An O atom (bonded to 2 In, 1 Ga and 1 Zn at 1.95 to 2.37 Å) in low-density amorphous InGaZnO4 (5.53 g/cm³) (defect-free, quenched sample 7) was studied in HSE06 on r²SCAN geometries (remark: such values missed their lab check; a learned potential made the glass), where its ¹⁷O quadrupole coupling C_Q (eQV_zz/h) equals 3.02 MHz.